Computed values

| crystal | symmetry | system | functional | RT width of the acceptor PL band [eV] | total Huang-Rhys (HR) factor of the defect centre |
|---|---|---|---|---|---|
| KCuZnTiS4 | Ama2 | P on S's site | the study of a defect (r2SCAN, along one configuration coordinate) | 0.35 | 11.6 |